First-principles data

B on Ga's site next to O on As's site in zinc-blende GaAs (space group F-43m) (charge -1) was studied in DFT-r2SCAN (remark: such values missed their lab check; one k-point can split like atoms by about 0.3 eV), where its mean initial-state As 3d binding energy shift of 2 atoms at 4.7 Å from the defect centre, relative to the pristine crystal equals -0.36 eV.